Simulation summary

Crystal; Case; Functional; Remark; Thermochemical threshold Eth(0 K) [eV]
electron-induced heterolytic cleavage CoF2Cl → CoF2⁺ + Cl⁻ in the gas phase; -; PBE0-D3(BJ)//ωB97X-D3(BJ); not checked against measurements; 9.57
the gas-phase ion-pair formation e⁻ + SiCl3(NHMe) → SiCl3⁻ + NHMe⁺ (rearranged) + e⁻; -; CCSD(T)//ωB97X-D3(BJ); not checked against measurements; 7.54
gas-phase ion-pair formation e⁻ + RhCp(py) → RhCp⁻ + pyridine⁺ + e⁻; py: pyridine; B2GP-PLYP-D3(BJ)//ωB97X-D3(BJ); not checked against measurements; 11.07
electron-induced cleavage of a free W(CO)3 molecule into neutral W(CO)2, the CO⁺ fragment ion and 2 outgoing electrons; -; ωB97M-V//ωB97X-D3(BJ); not checked against measurements; 16.81
gas-phase EI fragmentation CaH2 + e⁻ → [CaH]⁺ + H + 2e⁻; -; r²SCAN-D4//ωB97X-D3(BJ); not checked against measurements; 8.05
gas-phase dissociative ionization e⁻ + InHEt → InH + C2H5⁺ + 2 e⁻; -; B2GP-PLYP-D3(BJ)//ωB97X-D3(BJ); not checked against measurements; 8.96
gas-phase ion-pair formation e⁻ + MoCl5(NMe3) → MoCl5⁻ + NMe3⁺ + e⁻; -; ωB97M-V//ωB97X-D3(BJ); not checked against measurements; 4.22
electron-induced heterolytic cleavage SnCl2(OH)2 → SnCl(OH)2⁺ + Cl⁻ in the gas phase; -; ωB97M-V//ωB97X-D3(BJ); not checked against measurements; 8.36
gas-phase dissociative ionization e⁻ + Zr(NEtMe)2 → Zr(NEtMe)⁺ (rearranged) + NEtMe + 2 e⁻; -; PBE0-D3(BJ)//ωB97X-D3(BJ); "not checked against measurements; a ground state's spin is unsure"; 9.27
gas-phase ion-pair formation e⁻ + GeMe2(NH2) → GeMe2⁺ + NH2⁻ + e⁻; -; ωB97M-V//ωB97X-D3(BJ); not checked against measurements; 9.64
reaction La(OH)(g) + e⁻ → La⁻(g) + OH(g); -; r²SCAN-D4//ωB97X-D3(BJ); "not checked against measurements; an atom's spin-orbit lowering may be too small"; 4.78
gas-phase ion-pair formation e⁻ + n-C3F7OCH3 → n-C3F7⁻ + OCH3⁺ (rearranged) + e⁻; parent molecule: heptafluoropropyl methyl ether; r²SCAN-D4//ωB97X-D3(BJ); not checked against measurements; 9.62
the gas-phase ion-pair formation e⁻ + SF4Cl → SF3Cl⁺ (as loosely held pieces) + F⁻ + e⁻; -; r²SCAN-D4//ωB97X-D3(BJ); not checked against measurements; 9.40
gas-phase dissociative ionization e⁻ + SiMe3(OMe) → SiMe3 + OCH3⁺ (rearranged) + 2 e⁻; -; r²SCAN-D4//ωB97X-D3(BJ); not checked against measurements; 12.14
gas-phase EI fragmentation pathway ZrOCl + e⁻ → ZrO + Cl⁺ + 2e⁻; -; ωB97M-V//ωB97X-D3(BJ); "not checked against measurements; a ground state's spin is unsure; spin-contaminated"; 17.80
electron-attachment-induced dissociation of gaseous VO into V⁻ and a neutral oxygen atom; -; PBE0-D3(BJ)//ωB97X-D3(BJ); not checked against measurements; 5.80
gas-phase ion-pair formation e⁻ + Rh(CO)(CNMe) → Rh(CNMe)⁻ + CO⁺ + e⁻; CNMe: methyl isocyanide; B2GP-PLYP-D3(BJ)//ωB97X-D3(BJ); not checked against measurements; 14.79
gas-phase dissociative electron attachment e⁻ + MoF5(SMe) → MoF5 + SMe⁻; -; ωB97M-V//ωB97X-D3(BJ); "not checked against measurements; far from the other functionals"; -0.72
O⁻ production by DEA to gas-phase MoO2F with MoOF as the neutral fragment; -; ωB97M-V//ωB97X-D3(BJ); not checked against measurements; 4.62
the gas-phase dissociative electron attachment e⁻ + GeCl2I → GeCl2 + I⁻; -; ωB97M-V//ωB97X-D3(BJ); not checked against measurements; -2.28
gas-phase dissociative electron attachment e⁻ + MeNO2 → NO2⁻ + CH3; parent molecule: nitromethane; ωB97M-V//ωB97X-D3(BJ); not checked against measurements; 0.31
reaction Pd(O2CH)(g) + e⁻ → Pd⁻(g) + O2CH(g); -; PBE0-D3(BJ)//ωB97X-D3(BJ); not checked against measurements; 2.33
Cl⁻ production by DEA to gas-phase SiH3Cl with SiH3 as the neutral fragment; -; PBE0-D3(BJ)//ωB97X-D3(BJ); not checked against measurements; 1.02
the gas-phase ion-pair formation e⁻ + Hf(NMe2)2(OEt) → Hf(NMe2)(OEt)⁺ + NMe2⁻ + e⁻; -; r²SCAN-D4//ωB97X-D3(BJ); not checked against measurements; 9.02
the gas-phase ion-pair formation e⁻ + nHexNH2 → CH3CH2CH2CH2CH2CH2⁺ (rearranged) + NH2⁻ + e⁻; parent molecule: hexylamine; ωB97M-V//ωB97X-D3(BJ); not checked against measurements; 9.72
gas-phase dissociative electron attachment e⁻ + Hf(MeCp)(NMe2)2 → Hf(MeCp)(NMe2) + NMe2⁻; -; ωB97M-V//ωB97X-D3(BJ); "not checked against measurements; a ground state's spin is unsure; spin-contaminated"; 3.41
gas-phase dissociative electron attachment e⁻ + Ti(NEtMe)4 → Ti(NEtMe)3 + NEtMe⁻; -; r²SCAN-D4//ωB97X-D3(BJ); not checked against measurements; 2.81
Au⁺ + Br⁻ ion-pair channel in gas-phase electron–AuBr collisions; -; PBE0-D3(BJ)//ωB97X-D3(BJ); not checked against measurements; 8.62
Cl⁻ production by DEA to gas-phase SiHFClBr with SiHFBr as the neutral fragment; -; CCSD(T)//ωB97X-D3(BJ); not checked against measurements; 1.30
gas-phase dissociative ionization e⁻ + HfMeCl3 → HfMeCl2 + Cl⁺ + 2 e⁻; -; ωB97M-V//ωB97X-D3(BJ); not checked against measurements; 18.41
reaction SiH3SiH(g) + e⁻ → SiH(g) + SiH3⁻(g); -; PBE0-D3(BJ)//ωB97X-D3(BJ); not checked against measurements; 1.27
gas-phase dissociative electron attachment e⁻ + WOCl4(SMe2) → WOCl3(SMe2)⁻ + Cl; -; ωB97M-V//ωB97X-D3(BJ); "not checked against measurements; far from the other functionals"; 0.27